Calculated properties

Within r2SCAN, KMgBi in P4/nmm is found to have a largest normal-mode wavenumber at the simulation cell's Brillouin-zone center of 253.3 cm⁻¹.
AuTaO3 in R-3c (on the lattice of AgTaO3) was studied in SevenNet-l3i5+D3(BJ) (machine-learned potential), where its lowest q = 0 optical phonon frequency ν_opt (minus sign if imaginary) equals -46.88 cm⁻¹.